Y2ScPt7P3 [I-4m2] | HSE06 hybrid DFT | computed E_gap with SO coupling: 0.00 eV
Pd3Pt2 [I4/mmm] | r2SCAN meta-GGA | computed E_gap with SO coupling: 0.00 eV